SnPtSSe3 (space group Cm), sheet, 1 layer by HSE06+D3 → computed E_g^dir 2.178 eV
scandium bismuth oxide ScBiO3 (space group P2_1/c), (010) slab, 11.1 Å thick film by r2SCAN meta-GGA → computed E_g^dir 2.550 eV
yttrium scandium oxide YScO4 (space group Cm), (010) slab, 7.1 Å thick film by HISS → computed E_g^dir 4.837 eV
MgS2 (space group Pa-3), (001) surface, 9.1 Å film by r2SCAN meta-GGA → computed E_g^dir 2.899 eV
thallium zirconium fluoride Tl2ZrF6 (space group P-3m1), (10-10) slab, 15.8 Å thick film by r2SCAN meta-GGA → computed E_g^dir 5.709 eV
WMoS3Se (space group Pm), nanosheet, 1 monolayer by r²SCAN+rVV10 → computed E_g^dir 1.862 eV
thallium hafnium selenide Tl2HfSe3 (space group P2_1/m), (010) slab, 4.0 Å thick film by HSE06 hybrid DFT → computed E_g^dir 2.816 eV
LaBrI2 (space group P2_1/m) by r2SCAN meta-GGA → computed E_g^dir 2.692 eV
Ag2SiAs2(110) slab (space group I-42d), 7.2 Å thick film by r²SCAN+D3(BJ)-ATM → computed E_g^dir 1.145 eV
barium yttrium copper selenide BaYCuSe3 (space group P2_1/m), (010) slab, 8.2 Å thick film by HSE06 hybrid DFT → computed E_g^dir 2.616 eV
BaAgAsTe3 (space group P21/m), (110) surface, 7.8 Å film by HSE06 hybrid DFT → computed E_g^dir 1.459 eV
zirconium sulfide ZrS2 (space group Fd-3m), (001) slab, 10.3 Å thick film by HISS → computed E_g^dir 1.926 eV
Ba2CdB2O6 (space group C2/m) by HSE03 → computed E_g^dir 4.721 eV
RuFeP4 (space group P2/m) by HISS → computed E_g^dir 2.420 eV, reciprocal of the direction-averaged inverse hole effective mass 0.304 m_e
SnGeSe4 (space group P-42c), (101) surface, 5.0 Å film by HSE06 hybrid DFT → computed E_g^dir 2.550 eV
CdHg3Te4 (space group R3m), (11-20) surface, 4.6 Å film by HISS → computed E_g^dir 2.340 eV
Pb2OF2 (space group P42/nmc), (100) surface, 8.2 Å film by HSE06 hybrid DFT → computed E_g^dir 4.674 eV
TiSiO4, thin film exposing the (010) face, approximately 9 Å thick, indexed in the ordered unit cell, with S on the outermost O sites by HISS → computed E_g^dir 2.133 eV
MgGaAs (space group C2), (001) surface, 15.0 Å film by r²SCAN+D3(BJ)-ATM (remark: doubtful: the cells may differ in a second way, such as a distortion that only some of them made, so their differences needn't come from the stated change) → computed E_g^dir 0.560 eV
YTlGeBr6(11-20) slab (space group P312), 7.2 Å thick film by DFT-LDA → computed E_g^dir 3.406 eV
B2PSb (space group R3m) by sX-LDA → computed E_g^dir 1.324 eV
potassium mercury sulfide KHgS (space group C2/m), (001) slab, 14.2 Å thick film by DFT (PBEsol) → computed E_g^dir 1.220 eV
Ag2SiSe3(010) slab (space group P2_1/c), 10.3 Å thick film by DFT (PBEsol) → computed E_g^dir 1.377 eV
ordered In0.2Ga0.8Sb(100) slab (space group I-4), 9.8 Å thick film by HISS+SOC → computed E_g^dir 1.297 eV